Computed values

We ran DFT-r2SCAN on a S dopant on a Se site (site 2 of 2) in tetragonal Y₄InSe₃ (No. 139) (substitution level 1/15) and found that its unit-cell parameter a is 5.882 Å, its length of lattice vector c is 11.78 Å, its doped-site bond distance d_avg, averaged over the 6 nearest neighbours is 2.871 Å and its per-atom volume change ΔV/V_0 is -0.505 %.

We ran DFT-r2SCAN on an Al dopant on a Ga site in tetragonal CaScGa (No. 129) (substitution level 1/8) and found that its unit-cell parameter a is 4.767 Å, its length of lattice vector c is 7.002 Å, its doped-site bond distance d_avg, averaged over the 5 nearest neighbours is 2.895 Å and its per-atom volume change ΔV/V_0 is 0.876 %.

We ran DFT-r2SCAN on rhombohedral SrAg₆F₈ (No. 148) and found that its unit-cell parameter a is 9.517 Å and its length of lattice vector c is 8.964 Å.

When Rh substituting for In in PtIn2 (Fm-3m) (1 in 16) is calculated with DFT-r2SCAN, the unit-cell parameter a is 6.368 Å, the doped-site bond distance d_avg, averaged over the 4 nearest neighbours is 2.733 Å and the per-atom volume change ΔV/V_0 is -1.648 %.

When tetragonal CdSnBi₂ (No. 122) is calculated with DFT-r2SCAN, the unit-cell parameter a is 6.765 Å, the length of lattice vector c is 13.38 Å, the mass per unit volume is 7.041 g/cc, the mean nearest-neighbour (NN) spacing is 2.912 Å and the mean nearest-neighbour (NN) distance of bismuth for a coordination number of 4 is 2.919 Å.

When a Sr dopant on a Ba site in orthorhombic Ba₂Pt₃ZnSi₄ (No. 21) (substitution level 1/6) is calculated with DFT-r2SCAN, the unit-cell parameter a is 6.202 Å, the lattice parameter b is 6.205 Å, the length of lattice vector c is 10.15 Å, the doped-site bond distance d_avg, averaged over the 18 nearest neighbours is 3.371 Å and the per-atom volume change ΔV/V_0 is -1.128 %.

When Cs2HgI4 (P21) is calculated with DFT-r2SCAN, the unit-cell parameter a is 7.997 Å, the lattice parameter b is 8.496 Å and the length of lattice vector c is 11.10 Å.

When an Al dopant on a Co site in cubic CoPt₃ (No. 221) (substitution level 1/8) is calculated with DFT-PBEsol, the unit-cell parameter a is 3.835 Å, the doped-site bond distance d_avg, averaged over the 12 nearest neighbours is 2.723 Å and the per-atom volume change ΔV/V_0 is 0.574 %.

When orthorhombic GeO₂ (No. 62) is calculated with DFT-HSE06, the unit-cell parameter a is 5.151 Å, the lattice parameter b is 3.738 Å, the length of lattice vector c is 8.010 Å, the mass per unit volume is 4.506 g/cc, the mean nearest-neighbour (NN) spacing is 1.767 Å and the shortest interatomic contact is 1.736 Å. In experiments on GeO2 (tetragonal, P42/mnm), the density is 6.239 g/cm³ (298 K).

We ran DFT-r2SCAN on an Ag dopant on a vanadium site in trigonal CV₂ (No. 164) (substitution level 1/18) and found that its unit-cell parameter a is 2.893 Å, its length of lattice vector c is 4.529 Å, its doped-site bond distance d_avg, averaged over the 3 nearest neighbours is 2.244 Å and its per-atom volume change ΔV/V_0 is 1.796 %.

We ran DFT-r2SCAN on a B dopant on a C site in orthorhombic Zr₄SiC₂ (No. 63) (substitution level 1/8) and found that its unit-cell parameter a is 3.458 Å, its lattice parameter b is 11.27 Å, its length of lattice vector c is 11.73 Å, its doped-site bond distance d_avg, averaged over the 6 nearest neighbours is 2.398 Å and its per-atom volume change ΔV/V_0 is 0.884 %.

When Mg3Y2Si3N8 (Pm) is calculated with DFT-r2SCAN, the unit-cell parameter a is 4.819 Å, the lattice parameter b is 6.540 Å and the length of lattice vector c is 6.140 Å.

When a Br dopant on a N site in hexagonal Ti₂InN (No. 194) (substitution level 1/8) is calculated with DFT-r2SCAN, the unit-cell parameter a is 3.136 Å, the length of lattice vector c is 14.12 Å, the doped-site bond distance d_avg, averaged over the 6 nearest neighbours is 2.419 Å and the per-atom volume change ΔV/V_0 is 4.777 %.

When hexagonal HfTaB₄ (No. 191) is calculated with DFT-r2SCAN, the unit-cell parameter a is 3.114 Å, the length of lattice vector c is 6.763 Å, the mass per unit volume is 11.78 g/cc, the mean nearest-neighbour (NN) spacing is 2.021 Å and the shortest interatomic contact is 1.798 Å.

We ran DFT-r2SCAN on orthorhombic Ti₂RuCoSi₂ (No. 31) and found that its unit-cell parameter a is 3.815 Å, its lattice parameter b is 6.129 Å, its length of lattice vector c is 7.011 Å, its mass per unit volume is 6.320 g/cc, its mean nearest-neighbour (NN) spacing is 2.432 Å and its shortest interatomic contact is 2.323 Å.

We ran DFT-PBEsol on CrRhPt14 (P4/mmm) and found that its unit-cell parameter a is 5.514 Å and its length of lattice vector c is 7.771 Å.

We ran DFT-r2SCAN on hexagonal Zr₃GaN₂ (No. 194) and found that its unit-cell parameter a is 3.239 Å and its length of lattice vector c is 19.43 Å.

We ran DFT-PBEsol on monoclinic Pt₃Au (No. 12) and found that its unit-cell parameter a is 4.812 Å, its lattice parameter b is 2.779 Å and its length of lattice vector c is 9.405 Å.

We ran DFT-r2SCAN on tetragonal La₃Rh₂C₂N₃ (No. 139) and found that its unit-cell parameter a is 3.787 Å and its length of lattice vector c is 20.30 Å.

When a Cr dopant on a Pd site in orthorhombic TaPd₂ (No. 71) (substitution level 1/18) is calculated with DFT-r2SCAN, the unit-cell parameter a is 2.860 Å, the lattice parameter b is 3.868 Å, the length of lattice vector c is 8.445 Å, the doped-site bond distance d_avg, averaged over the 12 nearest neighbours is 2.801 Å and the per-atom volume change ΔV/V_0 is 0.219 %.

When Y5NiSe4 (I4/m) is calculated with DFT-r2SCAN, the unit-cell parameter a is 9.078 Å and the length of lattice vector c is 5.793 Å.

We ran DFT-PBEsol on RuFeAl2 (Fm-3m) and found that its unit-cell parameter a is 5.845 Å, its mass per unit volume is 7.014 g/cc, its mean nearest-neighbour (NN) spacing is 2.531 Å and its shortest interatomic contact is 2.531 Å.

When Pt3AgCu2Al2 (Pmmm) is calculated with DFT-r2SCAN, the unit-cell parameter a is 3.910 Å, the lattice parameter b is 4.001 Å and the length of lattice vector c is 7.187 Å.

When tetragonal CuAl₄ (No. 139) is calculated with DFT-r2SCAN, the unit-cell parameter a is 2.812 Å and the length of lattice vector c is 18.69 Å.